First-principles data

| formula | space group | case | method | result |
|---|---|---|---|---|
| Ni2In3 | P-3m1 | - | PBE | density of states within about 0.2 eV of the Fermi level 0.335 states/eV per atom |
| MnTa | #65 | - | PBEsol | density of states within about 0.2 eV of the Fermi level 1.003 states/eV per atom; mean Fermi velocity 3.985 10⁵ m/s; spin polarisation near the Fermi level 31.72 %; largest spin moment on one atom 0.586 μB |
| NaCl-type SY | - | - | PW91 | density of states within about 0.2 eV of the Fermi level 0.458 states/eV per atom; mean Fermi velocity 8.766 10⁵ m/s |
| Mn2ReCSn | P4/mmm | +0.5% biaxial strain in the (001) plane | PBE | density of states within about 0.2 eV of the Fermi level 0.589 states/eV per atom; spin polarisation near the Fermi level -22.61 %; largest spin moment on one atom 1.384 μB |
| NbN | Fm-3m | - | revTPSS | density of states within about 0.2 eV of the Fermi level 0.503 states/eV per atom; mean Fermi velocity 8.023 10⁵ m/s; energy relative to the wurtzite structure -300.2 meV/atom |
| ordered In$_{0.5}$Al$_{0.5}$ | #65 | - | PBEsol | density of states within about 0.2 eV of the Fermi level 0.465 states/eV per atom; mean Fermi velocity 14.45 10⁵ m/s |
| Ge$_3$IrLa | #107 | under biaxial strain of -1% in the (001) plane | PBEsol | density of states within about 0.2 eV of the Fermi level 0.293 states/eV per atom; energy relative to the unstrained cell 2.525 meV/atom; mean in-plane stress, positive in tension -2.023 GPa |
| AuIn$_2$ | #225 | - | PBEsol | density of states within about 0.2 eV of the Fermi level 0.345 states/eV per atom; mean Fermi velocity 11.47 10⁵ m/s |